When Zn15PtO16 [Cm] is calculated with r2SCAN, the net magnetic moment μ is 0.06 μ_B/atom.
We ran r2SCAN+rVV10 on Ti5Sb3 [Pnma] (remark: the magnetic order is undecided) and found that its net magnetic moment μ is 0.00 μ_B/atom.
When NaPrSe$_2$ [R$\bar{3}$m] is calculated with r2SCAN (remark: 4f moments left out), the net magnetic moment μ is 0.00 μ_B/atom.
When Ni$_8$Si [I4/mmm] is calculated with r2SCAN, the net magnetic moment μ is 0.44 μ_B/atom.
We ran r2SCAN on Ga$_7$Sn$_8$OsF$_{40}$ [P$\bar{1}$] (remark: the magnetic order is undecided) and found that its net magnetic moment μ is 0.02 μ_B/atom.
We ran r2SCAN on Ca$_4$PdCu$_3$ [Pmm2] and found that its net magnetic moment μ is 0.00 μ_B/atom.
When Sc$_2$HfN$_3$ [I4/mmm] is calculated with r2SCAN, the net magnetic moment μ is 0.00 μ_B/atom.
When Fe$_8$Al [I4/mmm] is calculated with OFR2, the net magnetic moment μ is 1.85 μ_B/atom.
When NaAg$_{11}$V$_{12}$F$_{72}$ [C2/m] is calculated with r2SCAN, the net magnetic moment μ is 0.00 μ_B/atom.
When Ti$_2$Rh [I4/mmm] is calculated with r2SCAN, the net magnetic moment μ is 0.00 μ_B/atom.
We ran r2SCAN+U on Bi7Cu16TaO32 [C2] (remark: the magnetic order is undecided) and found that its net magnetic moment μ is 0.00 μ_B/atom.
We ran HSE06+D3 on Ga$_2$SeS [Pnma] and found that its net magnetic moment μ is 0.00 μ_B/atom.
We ran r2SCAN on magnesium metasilicate [Pbca] and found that its net magnetic moment μ is 0.00 μ_B/atom.
When Hf2Co2Zn [P4/mbm] is calculated with r2SCAN, the net magnetic moment μ is 0.00 μ_B/atom.
We ran r2SCAN on LiSn$_4$Se$_5$ [I4/m] and found that its net magnetic moment μ is 0.00 μ_B/atom.
We ran r2SCAN on Fe2CoPt4Cu [P4mm] and found that its net magnetic moment μ is 1.22 μ_B/atom.
We ran r2SCAN on Ac$_2$SnTe [P4/mmm] and found that its net magnetic moment μ is 0.00 μ_B/atom.
When MnNi$_2$ [Cmmm] is calculated with r2SCAN (remark: the magnetic order is undecided), the net magnetic moment μ is 1.62 μ_B/atom.
We ran r2SCAN on gamma-germanium(IV) nitride [Fd$\bar{3}$m] and found that its net magnetic moment μ is 0.00 μ_B/atom.
We ran r2SCAN+rVV10 on elpasolite Cs$_2$NaYBr$_6$ and found that its net magnetic moment μ is 0.00 μ_B/atom.
We ran r2SCAN on RbNi$_2$F$_6$ [Fd$\bar{3}$m] and found that its net magnetic moment μ is 0.33 μ_B/atom.
When MnSi2Se4 [R-3m] is calculated with r2SCAN+rVV10, the net magnetic moment μ is 0.00 μ_B/atom.
We ran HSE06 on KAg$_{15}$Ga$_{16}$Se$_{24}$S$_8$ [P1] and found that its net magnetic moment μ is 0.00 μ_B/atom.
We ran r2SCAN on Li$_2$SnN$_2$ [I$\bar{4}$2d] and found that its net magnetic moment μ is 0.00 μ_B/atom.